Simulation summary

crystal, case, functional, remark, result
Cu at the Σ3 (111)[11̄0] symmetric tilt grain boundary of bcc Mo, solute coverage of one atom per 0.69 nm², DFT-PBEsol, only its sign in r2SCAN was checked against measurements, Rice-Wang change in the work of separation per solute atom (negative if embrittling) (solute left where the cleavage finds it) -0.22 eV
Pb at the Σ5 symmetric tilt grain boundary on the (310) plane with [001] tilt axis in fcc Cu, solute coverage of one atom per 0.81 nm², DFT-PBEsol, only its sign in r2SCAN was checked against measurements, Rice-Wang change in the work of separation per solute atom (negative if embrittling) (solute at its most stable site on either fracture surface) -1.17 eV